Relaxed structures from a DFT study of a free-standing (001) film of 6 cation layers cut from polar orthorhombic (Pca21) ZrO2; polar axis c, 1×2 cell, with 2 × (OH⁻ added on the positive face and H⁺ added on the negative face), doped with 1 Ce for Zr per 53 Å² cell

They can include metastable forms, forms that only their symmetry keeps from distorting, and reference structures, such as a clean host or a free molecule. Many lattices were held, and may come from another functional. Learned potentials proposed many of the starting structures, and made any amorphous part.

A film (1 Ce, 4 H, 50 O and 23 Zr atoms), relaxed in r2SCAN+rVV10:
78
Lattice="5.0622 0 0 0 10.5463 0 0 0 30.6" pbc="T T F"
H 1.547 1.957 7.025
O 2.159 1.314 7.413
H 3.473 4.816 7.441
O 2.715 4.192 7.477
O 4.683 6.034 8.115
O 0.598 8.673 8.197
O 0.286 3.246 8.34
O 4.408 0.608 8.702
Zr 3.555 2.475 8.726
Zr 1.185 4.955 8.781
Zr 1.178 10.508 8.805
Zr 4.076 7.762 8.928
O 2.38 6.552 9.786
O 2.783 9.232 9.799
O 2.194 1.336 10.037
O 2.696 3.888 10.03
O 0.402 4.673 10.725
O 4.735 7.267 10.722
O 0.462 9.887 10.771
O 4.548 2.112 10.853
Zr 3.732 0.25 11.165
Zr 1.515 8.122 11.197
Zr 1.317 2.809 11.341
Zr 3.647 5.402 11.258
O 2.362 6.668 12.449
O 2.832 9.292 12.429
O 2.332 1.366 12.533
O 2.738 4.038 12.55
O 4.696 0.649 13.173
O 0.43 3.304 13.244
O 4.676 5.919 13.15
O 0.493 8.54 13.159
Zr 3.731 2.439 13.782
Zr 1.356 5.124 13.816
Zr 3.788 7.747 13.757
Zr 1.391 10.361 13.752
O 2.377 6.521 15.029
O 2.796 9.148 15.028
O 2.36 1.231 15.052
O 2.778 3.874 15.068
O 4.738 7.222 15.636
O 4.717 1.96 15.668
O 0.425 4.609 15.697
O 0.442 9.869 15.668
Zr 3.763 0.167 16.293
Zr 1.397 2.807 16.306
Zr 3.726 5.438 16.315
Zr 1.399 8.068 16.301
O 2.398 1.416 17.571
O 2.765 4.039 17.612
O 2.369 6.668 17.582
O 2.804 9.299 17.601
O 4.749 0.709 18.173
O 0.42 3.306 18.204
O 4.719 5.96 18.174
O 0.414 8.583 18.17
Zr 3.755 2.488 18.836
Zr 1.417 10.393 18.782
Zr 1.334 5.096 18.907
Zr 3.736 7.715 18.859
O 2.425 1.243 20.099
O 2.778 3.863 20.113
O 2.239 6.586 20.114
O 2.827 9.162 20.243
O 0.473 9.911 20.537
O 4.704 7.147 20.684
O 0.415 4.499 20.801
O 4.769 1.898 20.88
Zr 3.854 0.125 21.309
Zr 1.539 2.784 21.347
Zr 1.258 8.097 21.326
Ce 3.488 5.48 21.716
O 2.392 1.061 22.638
O 2.47 3.932 22.721
O 2.325 7.158 22.676
O 4.654 9.242 22.715
H 4.074 8.716 23.279
H 2.507 1.238 23.575

A film (1 Ce, 4 H, 50 O and 23 Zr atoms), relaxed in r2SCAN+rVV10:
78
Lattice="5.0622 0 0 0 10.5463 0 0 0 30.6" pbc="T T F"
H 1.534 1.954 6.991
O 2.146 1.312 7.379
O 2.701 4.19 7.441
H 3.459 4.814 7.406
O 4.669 6.033 8.08
O 0.588 8.669 8.167
O 0.272 3.243 8.305
O 4.395 0.604 8.665
Zr 3.542 2.472 8.691
Zr 1.172 4.952 8.745
Zr 1.165 10.506 8.772
Zr 4.063 7.76 8.894
O 2.367 6.549 9.75
O 2.771 9.23 9.766
O 2.181 1.334 10.003
O 2.682 3.885 9.994
O 0.388 4.671 10.691
O 4.72 7.265 10.688
O 0.45 9.887 10.738
O 4.535 2.11 10.816
Zr 3.719 0.248 11.132
Zr 3.633 5.399 11.222
Zr 1.501 8.12 11.162
Zr 1.304 2.806 11.306
O 2.347 6.665 12.413
O 2.819 9.29 12.394
O 2.319 1.365 12.499
O 2.723 4.034 12.511
O 4.683 0.648 13.137
O 4.659 5.915 13.118
O 0.479 8.537 13.12
O 0.416 3.301 13.212
Zr 3.717 2.436 13.749
Zr 3.775 7.746 13.721
Zr 1.375 10.359 13.717
Zr 1.343 5.121 13.779
O 2.344 1.228 15.019
O 2.762 3.873 15.022
O 2.36 6.523 14.993
O 2.78 9.148 14.994
O 4.696 1.959 15.649
O 4.724 7.223 15.596
O 0.419 9.867 15.624
O 0.415 4.608 15.667
Zr 3.742 0.158 16.269
Zr 1.387 2.798 16.269
Zr 3.715 5.443 16.268
Zr 1.384 8.075 16.265
O 2.376 1.403 17.542
O 2.753 4.038 17.546
O 2.345 6.672 17.552
O 2.776 9.297 17.571
O 4.695 5.96 18.133
O 0.39 8.583 18.128
O 4.733 0.694 18.159
O 0.411 3.314 18.175
Zr 3.749 2.469 18.783
Zr 1.333 5.121 18.805
Zr 1.402 10.364 18.797
Zr 3.741 7.727 18.858
O 2.738 3.881 20.02
O 2.382 1.274 20.07
O 2.33 6.456 20.077
O 2.845 9.19 20.188
O 0.436 9.865 20.557
O 4.715 7.12 20.675
O 4.754 1.918 20.803
O 0.324 4.529 20.813
Zr 3.819 0.181 21.265
Zr 1.536 2.838 21.327
Zr 3.525 5.354 21.397
Ce 1.308 8.029 21.6
O 2.297 1.12 22.59
O 2.619 3.977 22.555
O 2.621 6.85 22.622
O 4.431 9.498 22.858
H 2.485 1.329 23.509
H 3.939 9.156 23.609

A film (1 Ce, 4 H, 50 O and 23 Zr atoms), relaxed in r2SCAN+rVV10:
78
Lattice="5.0622 0 0 0 10.5463 0 0 0 30.8" pbc="T T F"
H 1.549 1.947 7.002
O 2.16 1.306 7.394
H 3.471 4.809 7.422
O 2.713 4.185 7.459
O 4.68 6.028 8.094
O 0.596 8.667 8.178
O 0.282 3.239 8.316
O 4.407 0.602 8.692
Zr 3.552 2.47 8.708
Zr 1.181 4.948 8.76
Zr 1.178 10.5 8.787
Zr 4.075 7.755 8.908
O 2.378 6.544 9.771
O 2.782 9.225 9.778
O 2.19 1.332 10.017
O 2.691 3.882 10.014
O 0.396 4.665 10.7
O 4.733 7.261 10.702
O 4.545 2.111 10.833
O 0.464 9.88 10.753
Zr 3.733 0.245 11.143
Zr 3.645 5.396 11.239
Zr 1.516 8.114 11.179
Zr 1.312 2.805 11.324
O 2.361 6.661 12.44
O 2.835 9.286 12.41
O 2.331 1.364 12.509
O 2.731 4.037 12.537
O 4.697 0.649 13.141
O 4.682 5.909 13.116
O 0.496 8.53 13.131
O 0.428 3.305 13.233
Zr 3.798 7.733 13.735
Zr 1.387 10.357 13.723
Zr 3.722 2.44 13.759
Zr 1.355 5.12 13.809
O 2.356 1.225 15.025
O 2.395 6.501 15.028
O 2.811 9.137 15.021
O 2.771 3.867 15.065
O 4.712 1.956 15.622
O 4.764 7.185 15.578
O 0.442 9.864 15.61
O 0.42 4.61 15.709
Zr 3.764 0.16 16.256
Zr 1.379 2.797 16.29
Zr 3.729 5.448 16.33
Zr 1.401 8.054 16.26
O 2.387 1.408 17.539
O 2.753 4.042 17.603
O 2.384 6.699 17.608
O 2.799 9.319 17.651
O 0.365 8.547 17.993
O 4.773 0.754 18.057
O 0.39 3.323 18.204
O 4.703 5.996 18.234
Zr 1.355 10.353 18.743
Zr 3.731 2.447 18.794
Zr 1.349 5.124 18.871
Zr 3.755 7.786 18.94
O 2.335 1.201 20.062
O 2.724 3.797 20.087
O 5.05 9.632 20.134
O 2.253 6.483 20.179
O 2.524 9.156 20.389
O 0.335 4.421 20.808
O 4.661 7.118 20.77
O 4.728 1.776 20.856
Zr 1.476 2.71 21.307
Zr 3.786 0.059 21.379
Zr 0.972 8.311 21.497
Ce 3.499 5.336 21.601
O 2.228 1.004 22.602
O 2.446 3.866 22.676
O 4.857 9.457 22.653
O 2.11 7.149 22.849
H 2.235 1.096 23.559
H 2.168 7.282 23.798

A film (1 Ce, 4 H, 50 O and 23 Zr atoms), relaxed in r2SCAN+rVV10:
78
Lattice="5.0622 0 0 0 10.5463 0 0 0 30.6" pbc="T T F"
H 1.547 1.972 6.993
O 2.16 1.328 7.379
O 2.716 4.204 7.445
H 3.473 4.828 7.408
O 4.683 6.047 8.078
O 0.599 8.687 8.161
O 0.283 3.258 8.297
O 4.408 0.62 8.671
Zr 3.555 2.487 8.693
Zr 1.183 4.965 8.745
Zr 1.179 10.521 8.771
Zr 4.078 7.775 8.891
O 2.38 6.563 9.751
O 2.785 9.244 9.762
O 2.192 1.349 10.004
O 2.691 3.898 9.999
O 0.397 4.681 10.684
O 4.736 7.279 10.685
O 0.465 9.898 10.736
O 4.548 2.128 10.813
Zr 3.735 0.262 11.128
Zr 3.645 5.413 11.22
Zr 1.519 8.132 11.16
Zr 1.314 2.821 11.31
O 2.364 6.678 12.418
O 2.838 9.303 12.393
O 2.335 1.383 12.497
O 2.732 4.054 12.524
O 4.702 0.668 13.121
O 4.686 5.923 13.095
O 0.502 8.546 13.113
O 0.428 3.319 13.223
Zr 3.722 2.454 13.75
Zr 3.802 7.747 13.712
Zr 1.389 10.373 13.707
Zr 1.354 5.133 13.794
O 2.359 1.236 15.019
O 2.403 6.513 14.996
O 2.819 9.153 15.005
O 2.77 3.879 15.052
O 4.77 7.189 15.55
O 4.711 1.967 15.617
O 0.439 9.881 15.581
O 0.426 4.622 15.713
Zr 1.407 8.066 16.227
Zr 3.77 0.169 16.252
Zr 1.377 2.803 16.282
Zr 3.723 5.462 16.311
O 2.38 1.418 17.536
O 2.75 4.04 17.585
O 2.38 6.707 17.564
O 2.796 9.339 17.645
O 0.367 8.561 17.936
O 4.775 0.764 18.068
O 0.375 3.331 18.222
O 4.691 6.015 18.23
Zr 3.703 2.444 18.806
Zr 1.346 5.129 18.817
Zr 1.362 10.366 18.759
Zr 3.79 7.83 18.919
O 2.379 1.18 20.064
O 2.745 3.884 20.081
O 2.252 6.488 20.11
O 5.036 9.532 20.09
O 2.534 9.136 20.369
O 0.272 4.521 20.846
O 4.629 7.108 20.797
O 4.704 1.741 20.903
Zr 3.516 5.379 21.323
Zr 3.832 10.541 21.392
Zr 1.058 8.198 21.454
Ce 1.489 2.76 21.59
O 0.073 9.497 22.62
O 2.35 0.682 22.749
O 2.744 4.084 22.663
O 2.357 6.982 22.654
H 1.61 0.144 23.084
H 2.34 6.858 23.607

A film (1 Ce, 4 H, 50 O and 23 Zr atoms), relaxed in r2SCAN+rVV10:
78
Lattice="5.0622 0 0 0 10.5463 0 0 0 30.7" pbc="T T F"
H 1.516 1.964 6.995
O 2.133 1.316 7.367
O 2.689 4.188 7.433
H 3.447 4.812 7.393
O 4.657 6.027 8.049
O 0.577 8.666 8.158
O 0.252 3.238 8.254
O 4.383 0.6 8.657
Zr 3.531 2.47 8.676
Zr 1.151 4.941 8.724
Zr 1.158 10.506 8.756
Zr 4.045 7.751 8.864
O 2.351 6.538 9.725
O 2.765 9.227 9.745
O 2.169 1.331 9.997
O 2.658 3.87 9.987
O 0.365 4.65 10.66
O 4.705 7.255 10.655
O 0.45 9.892 10.718
O 4.535 2.113 10.787
Zr 3.721 0.253 11.107
Zr 1.483 8.115 11.13
Zr 3.612 5.381 11.196
Zr 1.293 2.801 11.313
O 2.329 6.658 12.392
O 2.824 9.286 12.376
O 2.34 1.369 12.491
O 2.7 4.037 12.52
O 4.655 5.893 13.04
O 0.464 8.537 13.047
O 4.703 0.664 13.108
O 0.402 3.302 13.241
Zr 3.769 7.718 13.656
Zr 1.388 10.353 13.667
Zr 3.703 2.417 13.782
Zr 1.321 5.132 13.781
O 2.29 1.258 15.026
O 2.772 3.888 15.045
O 2.382 6.492 14.985
O 2.766 9.034 15.019
O 4.803 7.096 15.412
O 0.485 9.848 15.478
O 4.688 1.974 15.693
O 0.418 4.605 15.724
Zr 1.378 2.784 16.256
Zr 3.708 5.475 16.253
Zr 1.282 8.06 16.251
Ce 3.778 10.531 16.455
O 2.291 6.693 17.549
O 2.767 4.075 17.561
O 4.809 8.625 17.564
O 2.309 1.478 17.691
O 2.338 9.287 17.99
O 0.392 3.408 18.218
O 4.781 0.841 18.316
O 4.646 6.06 18.254
Zr 1.344 5.203 18.723
Zr 3.713 2.587 18.766
Zr 3.688 7.841 19.006
Zr 1.369 0.099 19.199
O 2.592 3.914 20.072
O 2.174 6.494 20.145
O 5.05 9.262 20.054
O 2.75 1.347 20.233
O 2.519 9.228 20.67
O 4.603 6.908 20.881
O 0.302 1.201 20.976
O 0.076 4.096 21.077
Zr 3.459 5.263 21.414
Zr 1.607 2.744 21.488
Zr 1.056 8.014 21.512
Zr 3.976 10.445 21.556
O 2.578 3.993 22.693
O 2.331 6.795 22.733
O 0.012 9.24 22.697
O 2.689 1.129 22.778
H 2.167 6.487 23.628
H 2.824 1.341 23.705

A film (1 Ce, 4 H, 50 O and 23 Zr atoms), relaxed in r2SCAN+rVV10:
78
Lattice="5.0622 0 0 0 10.5463 0 0 0 30.7" pbc="T T F"
H 1.57 1.951 7.012
O 2.185 1.306 7.394
H 3.498 4.806 7.425
O 2.74 4.182 7.463
O 4.707 6.023 8.085
O 0.623 8.66 8.19
O 0.307 3.234 8.306
O 4.433 0.596 8.687
Zr 3.58 2.465 8.708
Zr 1.204 4.941 8.758
Zr 1.206 10.499 8.788
Zr 4.095 7.747 8.903
O 2.402 6.535 9.764
O 2.811 9.222 9.774
O 2.218 1.328 10.019
O 2.713 3.872 10.019
O 0.419 4.657 10.698
O 4.752 7.252 10.697
O 4.579 2.105 10.824
O 0.498 9.885 10.755
Zr 3.763 0.244 11.139
Zr 3.666 5.381 11.237
Zr 1.533 8.107 11.168
Zr 1.338 2.8 11.334
O 2.377 6.65 12.431
O 2.868 9.276 12.4
O 2.376 1.361 12.505
O 2.755 4.029 12.549
O 4.702 5.894 13.11
O 0.51 8.528 13.098
O 4.73 0.65 13.153
O 0.449 3.301 13.246
Zr 3.816 7.715 13.704
Zr 1.43 10.352 13.696
Zr 3.741 2.43 13.79
Zr 1.374 5.114 13.815
O 2.332 1.274 15.026
O 2.411 6.483 15.029
O 2.808 9.044 15.011
O 2.803 3.885 15.085
O 0.565 9.858 15.548
O 4.781 7.172 15.552
O 4.744 1.994 15.666
O 0.444 4.628 15.747
Zr 1.414 2.803 16.309
Zr 3.731 5.459 16.329
Zr 1.375 8.035 16.282
Ce 3.826 0.053 16.393
O 2.764 4.062 17.626
O 2.338 6.691 17.608
O 2.34 1.445 17.659
O 0.131 8.709 17.852
O 2.611 9.261 17.877
O 0.355 3.394 18.243
O 4.777 0.847 18.296
O 4.683 6.091 18.277
Zr 1.333 5.166 18.819
Zr 3.707 2.51 18.877
Zr 3.751 7.824 19.044
Zr 1.318 10.395 18.974
O 2.63 3.879 20.118
O 2.362 1.268 20.192
O 2.228 6.475 20.164
O 4.938 9.478 20.182
O 2.422 9.21 20.601
O 0.149 4.402 20.933
O 4.583 7.063 20.927
O 4.8 1.703 20.988
Zr 1.459 2.814 21.444
Zr 3.421 5.329 21.433
Zr 3.781 0.074 21.512
Zr 0.937 8.219 21.641
O 2.311 1.14 22.739
O 2.496 4.048 22.667
O 4.923 9.474 22.742
O 2.238 6.925 22.761
H 2.382 1.277 23.688
H 2.087 6.603 23.654

A film (1 Ce, 4 H, 50 O and 23 Zr atoms), relaxed in r2SCAN+rVV10:
78
Lattice="5.0622 0 0 0 10.5463 0 0 0 30.7" pbc="T T F"
H 1.549 1.934 7.007
O 2.158 1.294 7.405
H 3.463 4.801 7.428
O 2.705 4.178 7.466
O 4.674 6.02 8.103
O 0.586 8.662 8.176
O 0.274 3.231 8.323
O 4.402 0.594 8.722
Zr 3.544 2.464 8.72
Zr 1.174 4.938 8.769
Zr 1.175 10.488 8.798
Zr 4.072 7.747 8.918
O 2.373 6.535 9.781
O 2.776 9.214 9.786
O 2.178 1.326 10.027
O 2.681 3.874 10.02
O 0.391 4.654 10.712
O 4.731 7.248 10.71
O 4.53 2.115 10.845
O 0.462 9.86 10.76
Zr 3.736 0.239 11.146
Zr 3.641 5.383 11.249
Zr 1.515 8.096 11.189
Zr 1.303 2.794 11.337
O 2.841 9.27 12.422
O 2.326 1.349 12.513
O 2.718 4.023 12.534
O 2.361 6.645 12.451
O 4.713 0.643 13.113
O 4.682 5.897 13.134
O 0.5 8.508 13.138
O 0.43 3.29 13.274
Zr 3.798 7.72 13.746
Zr 1.386 10.333 13.715
Zr 3.706 2.422 13.756
Zr 1.37 5.111 13.826
O 2.385 1.126 15.022
O 2.386 6.514 15.037
O 2.832 3.922 15.051
O 2.822 9.107 15.063
O 4.605 1.915 15.601
O 4.765 7.197 15.598
O 0.449 9.859 15.605
O 0.432 4.66 15.761
Zr 3.778 0.1 16.302
Zr 3.719 5.464 16.335
Zr 1.401 8.056 16.284
Ce 1.337 2.71 16.406
O 2.4 6.701 17.615
O 2.545 1.323 17.671
O 2.849 4.048 17.68
O 2.835 9.311 17.752
O 4.959 0.859 18.027
O 0.394 8.593 18.01
O 4.736 6.059 18.289
O 0.425 3.408 18.488
Zr 1.419 5.21 18.857
Zr 1.398 10.348 18.863
Zr 3.786 2.432 18.951
Zr 3.83 7.814 19.029
O 2.37 1.251 20.176
O 2.71 3.886 20.159
O 2.296 6.483 20.192
O 4.988 9.564 20.159
O 2.49 9.19 20.525
O 4.8 1.734 20.886
O 4.649 7.087 20.895
O 0.207 4.44 21.128
Zr 3.808 0.079 21.472
Zr 1.499 2.839 21.451
Zr 3.474 5.332 21.499
Zr 0.986 8.253 21.601
O 2.333 1.148 22.719
O 2.554 4.032 22.702
O 4.952 9.487 22.712
O 2.289 6.985 22.759
H 2.418 1.294 23.666
H 2.184 6.783 23.693

A film (1 Ce, 4 H, 50 O and 23 Zr atoms), relaxed in r2SCAN+rVV10:
78
Lattice="5.0622 0 0 0 10.5463 0 0 0 30.5" pbc="T T F"
H 1.522 2.025 6.983
O 2.151 1.356 7.299
H 3.53 4.775 7.3
O 2.764 4.168 7.372
O 4.793 6.038 7.886
O 0.897 8.669 7.987
O 0.315 3.219 8.187
O 4.391 0.485 8.39
Zr 3.605 2.418 8.599
Ce 4.035 7.9 8.554
Zr 1.227 4.928 8.662
Zr 1.195 10.536 8.683
O 2.385 6.52 9.673
O 2.763 9.262 9.821
O 2.247 1.308 9.938
O 2.73 3.851 9.916
O 4.748 7.22 10.535
O 4.626 2.015 10.622
O 0.401 4.623 10.579
O 0.396 9.835 10.575
Zr 3.714 0.214 11.114
Zr 3.667 5.428 11.113
Zr 1.465 8.089 11.088
Zr 1.337 2.797 11.214
O 2.357 6.657 12.344
O 2.338 1.375 12.443
O 2.742 4.04 12.438
O 2.794 9.286 12.389
O 4.708 0.659 13.042
O 4.692 5.923 13.007
O 0.454 8.546 13.023
O 0.411 3.302 13.111
Zr 3.772 7.728 13.648
Zr 3.72 2.448 13.691
Zr 1.356 5.11 13.695
Zr 1.376 10.352 13.667
O 2.382 6.491 14.925
O 2.354 1.214 14.964
O 2.756 3.86 14.972
O 2.797 9.126 14.978
O 4.755 7.174 15.485
O 0.415 9.853 15.527
O 4.707 1.938 15.551
O 0.409 4.594 15.62
Zr 3.746 0.143 16.205
Zr 1.375 2.783 16.211
Zr 3.717 5.447 16.228
Zr 1.382 8.042 16.184
O 2.374 1.395 17.485
O 2.753 4.025 17.499
O 2.362 6.684 17.497
O 2.779 9.316 17.63
O 0.349 8.537 17.908
O 4.769 0.736 18.001
O 0.375 3.315 18.117
O 4.677 6.005 18.15
Zr 3.728 2.421 18.726
Zr 1.337 5.126 18.712
Zr 1.333 10.332 18.729
Zr 3.765 7.792 18.901
O 2.339 1.209 20.018
O 2.676 3.819 19.97
O 2.276 6.413 20.025
O 4.965 9.524 20.051
O 2.455 9.145 20.381
O 4.768 1.715 20.758
O 0.2 4.399 20.76
O 4.618 7.051 20.765
Zr 3.777 0.057 21.32
Zr 1.474 2.781 21.269
Zr 3.455 5.29 21.283
Zr 0.942 8.235 21.479
O 2.515 4.01 22.503
O 2.288 1.111 22.564
O 2.254 6.934 22.589
O 4.905 9.466 22.587
H 2.357 1.247 23.513
H 2.159 6.7 23.517
